Computed values

We ran transition-state theory on optB88-vdW//r2SCAN+rVV10 on the reaction 2 PC4H10O3* → PC4H10O2* + PC4H9O3* + HO* at a full inhibitor layer of butylphosphonic acid (bound by BuPO3H2 → PC4H10O3* + ½ H2; 5.6 per nm²) on bare TiN(100) (1.78 nm² cell) (remark: r2SCAN+rVV10 missed its lab check on layers' densities and losses; faster ways of decomposing weren't searched; other bonds change too; the product can fall back, so it assumes a further step that takes 1 s; the products may lie far above their lowest places; with estimated vibrations) and found that its log10 of the net turnover frequency in s⁻¹ at 150 °C, neglecting competing reactions is -29.1, its log10 of the net turnover frequency in s⁻¹ at 250 °C, neglecting competing reactions is -23.5, its log10 of the net turnover frequency in s⁻¹ at 350 °C, neglecting competing reactions is -19.8 and its log10 of the net turnover frequency in s⁻¹ at 450 °C, neglecting competing reactions is -17.1. When the reaction Co(CO)2* + H2 → Co(CO)(H2)* + CO on amorphous SiO2 carrying chemisorbed O-Co(CO)2* (from CoCp(CO)2 + O-H*, CpH eliminated), 4.1 OH per nm² (1.45 nm² cell) is calculated with rev-vdW-DF2//r2SCAN+rVV10 (remark: not checked against measurements; one patch of a glass that a learned potential made; the precursor's own reaction is doubtful; the slab has a lower form), the reaction energy with the products still adsorbed, referenced to the separated reactants is 1.24 eV, the net reaction energy with reactants and products at infinite separation is 1.44 eV and the E_des of the gaseous product is 0.20 eV.